DFT results

Task: estimate the r²SCAN result for delafossite CuAlO2 (R-3m) ((11-20) in-plane biaxial strain of -1%).
Answer: calculated band gap 2.36 eV

Q: What does MN12-SX give for hexagonal YPd2Ga (P63/mmc) (P = 9 GPa)?
A: The calculated band gap is 0.00 eV.